formula; system; functional; remark; result
a bilayer of BiTeBr (Te-Bi-Br from the bottom) in AbC AbC stacking; sites lettered from the bottom, anions in capitals; rev-vdW-DF2; not checked against measurements; "electrostatic potential step (vacuum above minus below) -1561.9 mV; interlayer shear mode of rigid layers 13.3 cm-1; interlayer breathing mode of rigid layers 21.7 cm-1"
bilayer of GaSe-type GaInSe2 (Se-In-Ga-Se from the bottom) on ZrSe2 midway between AbC AccA and AbC BaaB stacking; stacking order: bottom → top, anions: uppercase, in-plane lattices: strained to match; rev-vdW-DF2; not checked against measurements; electrostatic potential step (vacuum above minus below) 279.8 mV
bilayer of GaSe-type Ga2SSe (S-Ga-Ga-Se from the bottom) on GaS in AbbA AbbA stacking; stacking order: bottom → top, anions: uppercase, in-plane lattices: strained to match; optB86b-vdW; not checked against measurements; electrostatic potential step (vacuum above minus below) 250.1 mV
antiparallel bilayer of CdI2-type ZnBr2 on SnS2 in AbC CbA stacking; stacking order: bottom → top, anions: uppercase, in-plane lattices: strained to match; optB86b-vdW; not checked against measurements; electrostatic potential step (vacuum above minus below) 25.2 mV
bilayer of WSiGeN4 (N-Si-N-W-N-Ge-N from the bottom) on MoSi2N4 in AbBcBbA AbBcBbA stacking; stacking order: bottom → top, anions: uppercase, in-plane lattices: strained to match; HSE06-D3(BJ) on r²SCAN+rVV10 geometries; not checked against measurements; electrostatic potential step (vacuum above minus below) -561.5 mV
6-layer stack of BN in Ab Bc Ca Ab Ca Bc stacking; stacking sequence read from the bottom up, capital letters denote anions; HSE06-D3(BJ) on r²SCAN+rVV10 geometries; not checked against measurements; "electrostatic potential step (vacuum above minus below) 118.8 mV; out-of-plane 2D polarization (positive upward) 1.052 pC/m"
an antiparallel bilayer of CdI2-type ZnBr2 on ZrSe2 in AbC BaC stacking; sites lettered from the bottom, anions in capitals, strained to a common lattice; optB86b-vdW; not checked against measurements; "electrostatic potential step (vacuum above minus below) 61.3 mV; interlayer shear mode of rigid layers 12.1 cm-1; interlayer breathing mode of rigid layers 29.7 cm-1"
a 6-layer stack of WS2 in AbA CaC AbA CaC AbA BcB stacking; sites lettered from the bottom, anions in capitals; HSE06-D3(BJ) on r²SCAN+rVV10 geometries; not checked against measurements; "electrostatic potential step (vacuum above minus below) -49.3 mV; out-of-plane 2D polarization (positive upward) -0.437 pC/m"
bilayer of H-WSeTe (Se-W-Te from the bottom) in AbA CbC stacking; stacking sequence read from the bottom up, capital letters denote anions; HSE06-D3(BJ) on r²SCAN+rVV10 geometries; not checked against measurements; electrostatic potential step (vacuum above minus below) 1421.8 mV
parallel bilayer of CdI2-type ZnBr2 on ZrS2 in AbC CaB stacking; stacking order: bottom → top, anions: uppercase, in-plane lattices: strained to match; HSE06-D3(BJ) on r²SCAN+rVV10 geometries; not checked against measurements; electrostatic potential step (vacuum above minus below) 69.5 mV
bilayer of HfSSe (S-Hf-Se from the bottom) in AbC CaB stacking; stacking sequence read from the bottom up, capital letters denote anions; rev-vdW-DF2; not checked against measurements; electrostatic potential step (vacuum above minus below) -59.9 mV
bilayer of GaSe-type GaInS2 (S-Ga-In-S from the bottom) in AbbA BaaB stacking; stacking sequence read from the bottom up, capital letters denote anions; HSE06-D3(BJ) on r²SCAN+rVV10 geometries; not checked against measurements; electrostatic potential step (vacuum above minus below) -835.6 mV